With r2SCAN, we obtain for the (20-21) face of chromium arsenide (No. 194) a surface energy of 1.5 J/m2. Calculations on the (201) face of YCo2Cu3 (No. 51) with r2SCAN yield a surface energy of 1.6 J/m2. With r2SCAN, we obtain for the (011) face of germanium dioxide (No. 14) a surface energy of 1.3 J/m2. With r2SCAN+U, we obtain for the (201) face of CuNiO2 (No. 67) a surface energy of 1.0 J/m2. With r2SCAN, we obtain for the (110) face of BaAgCuTiSe4 (No. 82) a surface energy of 0.4 J/m2. With r2SCAN+rVV10, we obtain for the (10-11) face of Cs2HgP (No. 166) a surface energy of 0.2 J/m2. Calculations on the (3-1-21) face of V12Cu3Ga4AlN4 (No. 146) with PBEsol yield a surface energy of 2.7 J/m2. Calculations on the (001) face of WMnB (No. 69) with r2SCAN yield a surface energy of 2.9 J/m2.